crystal; system; method; remark; breaking B-O bond distance at the TS [Å]; magnitude of the imaginary vibrational wavenumber at the saddle point, slab kept rigid [1/cm]; net adsorbate charge at the transition state from Bader analysis [e]; zero-point energy correction to the forward activation energy [eV]
formation of dmap* and BH2* from BH2OCH(CH2N(CH3)2)(CH3)* on the (111) surface of copper; dmap: 1-dimethylamino-2-propoxide; rev-vdW-DF2; -; 2.20; 279; -0.63; -0.05
surface reaction BOC(CH3)(CHC(CH3)(O))(ads) → acac(ads) + B(ads) on Ir(211); acac: acetylacetonate; rev-vdW-DF2; -; 2.34; 67; -0.07; -0.04
surface reaction BHOC(CH3)(CHC(CH3)(O))_ads → acac_ads + BH_ads on Rh(211); acac: acetylacetonate; rev-vdW-DF2; further bonds break past the saddle; 2.10; 172; -0.43; -0.02